First-principles data

Q: What does PET-OMat-S (machine-learned potential) give for BaPdO3 (No. 194) (remark: doubtful: the cell is unstable against strain in DFT)?
A: The stiffness matrix element C11 is 128.4 GPa, the stiffness matrix element C12 is 55.45 GPa, the stiffness matrix element C13 is 30.40 GPa, the stiffness matrix element C33 is 180.5 GPa and the stiffness matrix element C44 is -14.06 GPa.